Computed values

## hcp Ir (P63/mmc)
r2SCAN results
density: 22.23 g/cm³
mean distance to the nearest neighbour: 2.721 Å
lattice constant a: 2.736 Å
lattice constant c: 4.430 Å
shortest distance from Ir to another atom: 2.721 Å
measured: Ir (fcc, Fm-3m): density 22420 kg/m³ (290 K)